crystal & symmetry & system & functional & remark & result \\
\hline
hydroxylated α-Al2O3 (0001) facet with bridge-bonded OH at a surface concentration of 15.3/nm² & - & surface O atom (bonded to 2 Al, and to Hf of the adsorbate; level with the adsorbate-free surface's top heavy atom) beside the adsorbed product of the step O-H* + Hf(OMe)4 → O-Hf(OMe)3* + MeOH, adsorbed at a surface density of 0.73 × 10¹⁴ per cm² & r2SCAN on r2SCAN+rVV10 geometries & the product may have lower forms & ground-state q_Bader(O) -1.50 e; Bader charge on core-ionised O, counting the hole's positive charge -0.87 e \\
SiO2(101) (α-cristobalite, single SiOH: 4.9 nm⁻²) & - & O atom (in C3H11HfO3Si; bonded to H and Hf; accepting an H bond from O; one of 2 alike) of the adsorbed product of the step Hf-O-H* + SiMe3(NMe2) → Hf-O-SiMe3* + HNMe2 (earlier: HfCl4 binds at O-H and loses Cl as HCl, then H2O replaces the grafted group's Cl with OH, releasing HCl (three times)), adsorbed at a surface density of 0.61 × 10¹⁴ per cm² & r2SCAN on r2SCAN+rVV10 geometries & the product may have lower forms & ground-state q_Bader(O) -1.31 e; Bader charge on core-ionised O, counting the hole's positive charge -0.78 e; increase in the adsorbate's Bader electron population with the core hole (an overestimate of the charge transfer) 0.15; range of initial-state O 1s core-level shifts among like atoms (max − min) 0.14 eV \\
TiN(001)/m-ZrO2(010)/TiN(001) stack with 5.5 extra O atoms per nm² & - & O atom (bonded to 1 Ti at 1.78 Å and 1 Zr at 2.04 Å with an angle of 149°; 2.0 Å from the defect's centre; 2.0 Å into the monoclinic ZrO2(010) from the electrode's outer plane) at a Ti vacancy (in the electrode's outer plane) in a stack & r2SCAN & one small model of the interface; includes a wider rearrangement of the stack; atoms move off their sites & q_Bader(O) in the ground state -1.19 e; screening charge (electrons gained) on the core-hole atom in bands within roughly 1 eV of E_F 0.00 \\
additional O atom in a-Ta50N32O18 & - & single-cell value, site of lowest energy, neighbors Ta (1.95 Å), Ta (2.05 Å), Ta (2.19 Å), Ta (2.44 Å) & r2SCAN & a learned potential made the glass & O net atomic charge (Bader partitioning) -1.27 e; rough estimate of the partial volume of oxygen 5.6 Å^3; largest shift in a host atom's position (one tantalum atom) 0.54 Å \\
(2×2)-O/Ru(0001) (0.25 ML, hcp hollow) & - & O atom (in CH3O3S; bonded to S, and to Ru of the surface; one of 3 alike) of reacted MeSO3H (split into CH3O3S (on Ru) and H (on O)), adsorbed at a surface density of 0.99 × 10¹⁴ per cm² & r2SCAN on r2SCAN+rVV10 geometries & other products may be lower & ground-state q_Bader(O) -1.29 e; Bader charge on core-ionised O, counting the hole's positive charge -0.77 e; increase in the adsorbate's Bader electron population with the core hole (an overestimate of the charge transfer) 0.38; range of initial-state O 1s core-level shifts among like atoms (max − min) 0.09 eV \\
surface-hydroxylated m-HfO2(-111) (2.3 OH_t and 2.3 OH_br per nm²) & - & surface O atom (bonded to Hf, and to Hf of the adsorbate; 0.1 Å above the adsorbate-free surface's top heavy atom) beside the adsorbed product of the step O-H* + O-Hf(MeCp)2(OMe)* → (O)2Hf(MeCp)2* + MeOH (earlier: Hf(MeCp)2Me(OMe) binds at O-H and loses Me as CH4), adsorbed at a surface density of 0.76 × 10¹⁴ per cm² & r2SCAN on r2SCAN+rVV10 geometries & the product may have lower forms & ground-state q_Bader(O) -1.22 e; Bader charge on core-ionised O, counting the hole's positive charge -0.75 e \\
clean h-La2O3(0001) surface & - & surface O atom (bonded to 4 La; 0.8 Å below the adsorbate-free surface's top heavy atom; one of 3 alike) beside the adsorbed product of the step HfCl4 → HfCl3* + Cl*, adsorbed at a surface density of 0.83 × 10¹⁴ per cm² & r2SCAN on r2SCAN+rVV10 geometries & the product may have lower forms; a little less sure, as it converged slowly & Bader charge on core-ionised O, counting the hole's positive charge -0.84 e \\
amorphous InGaZnO4 with 6.9 OH groups/nm² & - & O atom (in CO; bonded to C, and to Zn of the surface) of reacted CO (turned into CHO2 (with OH from the slab, on In and Zn)), adsorbed at a surface density of 0.86 × 10¹⁴ per cm² & r2SCAN on r2SCAN+rVV10 geometries & one small patch, and a learned potential made the glass; the surface is metastable, as it has a lower form; other products may be lower & ground-state q_Bader(O) -1.23 e; Bader charge on core-ionised O, counting the hole's positive charge -0.72 e; increase in the adsorbate's Bader electron population with the core hole (an overestimate of the charge transfer) 0.46 \\
bare, unpassivated (001) surface of the monoclinic polymorph of ZrO2 & - & surface O atom (bonded to 4 Zr; 2.6 Å below the surface's top heavy atom; one of 4 alike) & r2SCAN on r2SCAN+rVV10 geometries & the surface is metastable, as it has a lower form & ground-state q_Bader(O) -1.33 e; Bader charge on core-ionised O, counting the hole's positive charge -0.83 e \\
0.5 ML O(3-fold hollow)/Mo(110)-(2×1) & - & O atom (bonded to C, and to 2 Mo of the surface) of intact adsorbed tricarbonyl(2,3-dimethylbutadiene)ruthenium, adsorbed at a surface density of 0.89 × 10¹⁴ per cm² & r2SCAN on r2SCAN+rVV10 geometries & at best metastable, as a reacted form is lower & ground-state q_Bader(O) -1.13 e; Bader charge on core-ionised O, counting the hole's positive charge -0.75 e; increase in the adsorbate's Bader electron population with the core hole (an overestimate of the charge transfer) 0.82 \\
ZrHfO4 & Pc & complex formed by substitutional Si on the Hf site and substitutional Ga on the Hf site, polar orthorhombic, layer-by-layer Hf/Zr ordering on (001), defect charge -1 & r2SCAN & - & q_Bader(O) for one atom 4.3 Å from the defect center -1.29 e; q_Bader(O) for one atom 4.7 Å from the defect center -1.26 e; q_Bader(Hf) for one atom 5.9 Å from the defect center 2.66 e \\
W(001)/o-Hf0.5Zr0.5O2/W(001) capacitor & - & O atom (bonded to 2 Hf at 2.03 to 2.29 Å and 1 Zr at 2.07 Å; 4.4 Å into the orthorhombic Hf0.5Zr0.5O2 from the electrode's outer plane that the polarization points away from) in a stack & r2SCAN & one small model of the interface & q_Bader(O) in the ground state -1.34 e; screening charge (electrons gained) on the core-hole atom in bands within roughly 1 eV of E_F 0.00 \\
bixbyite In2O3 & Ia-3 & complex formed by substitutional W on the In site and substitutional N on the O site, q = +2, 6-fold coordinated In site, host In–O bond lengths 2.13–2.23 Å & r2SCAN & - & q_Bader(O) for one atom 2.1 Å from the defect center -1.22 e; q_Bader(O) for one atom 2.3 Å from the defect center (lower of 2 distinct values at this distance) -1.28 e; Bader charge of one O atom 2.3 Å from the defect center (higher value of the 2 types at that distance) -1.21 e; q_Bader(O) for one atom 2.4 Å from the defect center -1.21 e; q_Bader(In) for one atom 2.8 Å from the defect center 1.92 e; mean Bader charge on 2 In atoms at 3.0 Å from the defect centre 1.92 e \\
clean TiN(100) slab & - & O atom (bonded to N, and to Ti of the surface) of intact adsorbed N2O, adsorbed at a surface density of 0.86 × 10¹⁴ per cm² & r2SCAN on r2SCAN+rVV10 geometries & at best metastable, as a reacted form is lower & ground-state q_Bader(O) -0.67 e; Bader charge on core-ionised O, counting the hole's positive charge -0.45 e; increase in the adsorbate's Bader electron population with the core hole (an overestimate of the charge transfer) 0.64 \\
anatase (TiO2) & - & substitutional Mg on the Ti site, q = 0 & r2SCAN & metastable, as the same atoms form a lower defect & q_Bader(O) for one atom 1.9 Å from the defect center -1.18 e; mean Bader charge on 3 O atoms at 2.0 Å from the defect centre -1.19 e; q_Bader(O) for one atom 2.1 Å from the defect center -1.19 e; q_Bader(O) for one atom 2.5 Å from the defect center -0.66 e; mean Bader charge on 3 Ti atoms at 3.0 Å from the defect centre 2.32 e; q_Bader(Ti) for one atom 3.2 Å from the defect center 2.28 e \\
ZnO & - & H interstitial, q = +1 & r2SCAN & - & q_Bader(O) for one atom 1.0 Å from the defect center -1.27 e; q_Bader(Zn) for one atom 2.1 Å from the defect center 1.22 e; mean Bader charge on 3 Zn atoms at 2.5 Å from the defect centre 1.28 e; mean Bader charge on 3 O atoms at 2.7 Å from the defect centre -1.27 e; mean Bader charge on 6 O atoms at 3.3 Å from the defect centre -1.27 e; q_Bader(Zn) for one atom 3.4 Å from the defect center 1.28 e \\